DFT results

ωB97M-V/C-PCM//B3LYP-D4 gives the aqueous cleavage of the Si-O bond of C6H18O3Si3 (SMILES C[Si]1(C)O[Si](C)(C)[O:2][Si:1](C)(C)O1, between its mapped atoms) by OH⁻ (3 further explicit waters, etchant at 1 mol/L, associative path) (remark: this method missed its lab check) a complexation free energy at 25 °C (reactant complex minus separated reactants) of 50.7 kJ mol⁻¹, an activation free energy from the separated reactants to the first transition state (Si–O bond formation) at 25 °C of 67.6 kJ mol⁻¹, a ΔG(INT) vs. separated reactants (adduct, 25 °C) of 57.2 kJ mol⁻¹, a ΔG of TS2 vs. separated reactants (Si–O cleavage, 25 °C) of 71.4 kJ mol⁻¹ and a relative free energy of the product complex (PC) at 25 °C, with the sum of the isolated reactants set to zero of 0.9 kJ mol⁻¹.

LC-ωPBE-D3(BJ)/SMD//B3LYP-D4 gives the aqueous cleavage of the Si-Si bond of Si(OH)3-SiH3 (a cluster model of silicon) by HCl (3 further explicit waters, etchant at 1 mol/L, its parts already together, direct path with no adduct) (remark: this method missed its lab check) a complexation free energy at 25 °C (reactant complex minus separated reactants) of 16.2 kJ mol⁻¹, a free energy of activation (ΔG‡) measured from the separate reactants for Si-Si bond rupture accompanied by Si-Cl bond formation and 2 hydrogen transfers at 25 °C of 132.9 kJ mol⁻¹ and a relative free energy of the product complex (PC) at 25 °C, with the sum of the isolated reactants set to zero of -63.1 kJ mol⁻¹.

ωB97M-V/C-PCM//B3LYP-D4 gives the aqueous cleavage of the Si-H bond of SiH2F-H by water (3 further explicit waters, in pure water, associative path) (remark: this method missed its lab check) a complexation free energy at 25 °C (reactant complex minus separated reactants) of 27.3 kJ mol⁻¹, a relative Gibbs energy of intermediate 1 (adduct, 25 °C, separated reactants = 0) of 16.8 kJ mol⁻¹, a relative Gibbs energy of the adduct INT2 (25 °C, separated reactants as zero) of 73.9 kJ mol⁻¹, a Gibbs energy of the third transition state relative to the separated reactants (Si-H breaks and H transfer, 25 °C) of 78.8 kJ/mol and a relative free energy of the product complex (PC) at 25 °C, with the sum of the isolated reactants set to zero of -73.5 kJ mol⁻¹.

r2SCAN-D4/SMD//B3LYP-D4 gives the aqueous cleavage of the Si-O bond of Si(OH)3-OH by HF with H3PO4 (3 additional explicit water molecules, 1 M preassociated etchant, associative pathway) (remark: this method missed its lab check) a complexation free energy at 25 °C (reactant complex minus separated reactants) of 11.6 kJ mol⁻¹, a ΔG at 25 °C from the separated reactants to the first transition state (Si–F bond formation with hydrogen transfer) of 48.5 kJ mol⁻¹, a relative Gibbs energy of intermediate 1 (adduct, 25 °C, separated reactants = 0) of 22.1 kJ mol⁻¹, a relative Gibbs energy of the adduct INT2 (25 °C, separated reactants as zero) of 14.8 kJ mol⁻¹, a free energy at 25 °C of the third activated complex (cleavage of the Si-O bond) with the separated reactants taken as zero of 22.7 kJ mol⁻¹ and a relative free energy of the product complex (PC) at 25 °C, with the sum of the isolated reactants set to zero of -9.8 kJ mol⁻¹.

ωB97M-V/SMD//B3LYP-D4 gives the H₃PO₄-assisted hydrolysis of the Si–F bond in Si(OH)₃-F in aqueous solution (extra explicit waters: 3, etchant: 1 M, mechanism: associative) (remark: this method missed its lab check) a complexation free energy at 25 °C (reactant complex minus separated reactants) of 13.8 kJ mol⁻¹, an activation free energy from the separated reactants to the first transition state (Si–O bond formation) at 25 °C of 54.0 kJ mol⁻¹, a relative Gibbs energy of intermediate 1 (adduct, 25 °C, separated reactants = 0) of 47.2 kJ mol⁻¹, a relative Gibbs energy of the adduct INT2 (25 °C, separated reactants as zero) of 58.5 kJ mol⁻¹, a G_rel of the 3rd TS (Si–F bond scission with H transfer, T = 25 °C, zero at isolated reactants) of 76.3 kJ mol⁻¹ and a relative free energy of the product complex (PC) at 25 °C, with the sum of the isolated reactants set to zero of 48.7 kJ mol⁻¹.

ωB97M-V/C-PCM//B3LYP-D4 gives the aqueous cleavage of the Hf-O bond of HfF3-OSi(OH)3 (a cluster model of a silicate of Hf) by water (3 further explicit waters, in pure water, hydrolysis) (remark: this method missed its lab check; includes the metal's uptake of water; the metal may hold too few waters; forms with a further bridge, which can be much lower, were left out) a complexation free energy at 25 °C (reactant complex minus separated reactants) of -129.3 kJ mol⁻¹ and a relative free energy of the product complex (PC) at 25 °C, with the sum of the isolated reactants set to zero of -91.3 kJ mol⁻¹.

ωB97M-V/C-PCM//B3LYP-D4 gives the aqueous cleavage of the Si-O bond of Si(OH)3-OGa(OH)2(H2O) (a cluster model of a silicate of Ga) by H3PO4 (3 further explicit waters, etchant at 1 mol/L, associative path) (remark: this method missed its lab check; includes the metal's uptake of water; the metal may hold too few waters; forms with a further bridge, which can be much lower, were left out) a complexation free energy at 25 °C (reactant complex minus separated reactants) of -23.8 kJ mol⁻¹, a relative Gibbs free energy of TS1 (Si-O bond forming and 2 H transfers, 25 °C, separated reactants set to zero) of 49.4 kJ mol⁻¹, a ΔG(INT) vs. separated reactants (adduct, 25 °C) of 37.3 kJ mol⁻¹ and a relative free energy of the product complex (PC) at 25 °C, with the sum of the isolated reactants set to zero of 0.9 kJ mol⁻¹.

r2SCAN-D4/SMD//B3LYP-D4 gives aqueous-phase silicon–nitrogen bond cleavage by HF in hydrogen-rich nitride or polysilazane modeled as the SiH(NH₂)₂–NHSiH₃ cluster (extra explicit waters: 3, etchant: 1 M, mechanism: associative) (remark: this method missed its lab check) a complexation free energy at 25 °C (reactant complex minus separated reactants) of 3.2 kJ mol⁻¹, an activation free energy from the separated reactants to the first transition state (Si–F bond formation) at 25 °C of 10.5 kJ mol⁻¹, a relative Gibbs energy of intermediate 1 (adduct, 25 °C, separated reactants = 0) of -52.6 kJ mol⁻¹, a relative Gibbs energy of the adduct INT2 (25 °C, separated reactants as zero) of -12.0 kJ mol⁻¹, a ΔG(TS3) vs. separated reactants (Si–O formation, H transfer, 25 °C) of 5.1 kJ mol⁻¹ and a Gibbs free energy of the third intermediate (adduct) relative to the separated reactants at 25 °C of -68.4 kJ mol⁻¹.

PBE0-D3(BJ)/SMD//B3LYP-D4 gives hydrolytic Si–N scission mediated by aqueous H₂SO₄ in a Si(OH)₃-NHSiH₃ cluster representing silicon nitride (3 additional explicit water molecules, 1 M preassociated etchant, associative pathway) (remark: this method missed its lab check) a complexation free energy at 25 °C (reactant complex minus separated reactants) of 12.1 kJ mol⁻¹, a ΔG(INT) vs. separated reactants (adduct, 25 °C) of 6.7 kJ mol⁻¹, a G(TS2) − G(separated reactants) for Si–N bond breaking with H transfer at 25 °C of 27.2 kJ mol⁻¹ and a relative free energy of the product complex (PC) at 25 °C, with the sum of the isolated reactants set to zero of -37.4 kJ mol⁻¹.

PBE0-D3(BJ)/SMD//B3LYP-D4 gives the wet chemical oxidation of the Ge-Si bond in SiGe (cluster model Ge(SiH₃)(OH)₂-SiH₃) by HO₂⁻ in water (1 further explicit water, etchant at 1 mol/L, multistep oxidation) (remark: this method missed its lab check; with so few waters the separated reactants lie too high, so the etchant seems too reactive) a complexation free energy at 25 °C (reactant complex minus separated reactants) of 2.0 kJ mol⁻¹, an activation free energy from the separated reactants to the first transition state (Si–O bond formation) at 25 °C of 13.9 kJ mol⁻¹, a free energy of INT1 (bond still intact) relative to isolated reactants at 25 °C of -15.8 kJ mol⁻¹, a G_rel of Int2 (bond cleaved without replacement, T = 25 °C, isolated reactants as zero) of -15.3 kJ mol⁻¹, a Gibbs energy of the third transition state relative to the separated reactants (Ge-O forms and O-O breaks, 25 °C) of 15.4 kJ/mol and a relative free energy of the product complex (PC) at 25 °C, with the sum of the isolated reactants set to zero of -447.8 kJ mol⁻¹.

ωB97M-V/C-PCM//B3LYP-D4 gives the wet-chemical oxidation of the Si-C bond in a SiOCH low-k dielectric (SiF₃-CH₃ cluster) by aqueous H₂O₂ (3 additional explicit water molecules, 1 M etchant, stepwise oxidation) (remark: this method missed its lab check) a complexation free energy at 25 °C (reactant complex minus separated reactants) of 32.1 kJ mol⁻¹, a ΔG(INT) vs. separated reactants (adduct, 25 °C) of 61.3 kJ mol⁻¹ and a relative free energy of the product complex (PC) at 25 °C, with the sum of the isolated reactants set to zero of -304.9 kJ mol⁻¹.

DLPNO-CCSD(T)/CBS//B3LYP-D4 plus ωB97M-V/SMD solvation predicts that HF₂⁻-induced Si–Si cleavage of SiH(SiH₃)₂-SiH₃ in water (cluster model for Si) (extra explicit waters: 3, etchant: 1 M, mechanism: associative) (remark: this method missed its lab check) has a complexation free energy at 25 °C (reactant complex minus separated reactants) of 34.2 kJ mol⁻¹, a relative Gibbs free energy of TS1 (Si-F bond forming and 2 H transfers, 25 °C, separated reactants set to zero) of 86.5 kJ mol⁻¹, a ΔG(INT) vs. separated reactants (adduct, 25 °C) of 79.6 kJ mol⁻¹, a ΔG‡ measured from the separated reactants at 25 °C (TS2: Si–Si scission and H transfer) of 122.7 kJ mol⁻¹ and a relative free energy of the product complex (PC) at 25 °C, with the sum of the isolated reactants set to zero of -38.8 kJ mol⁻¹.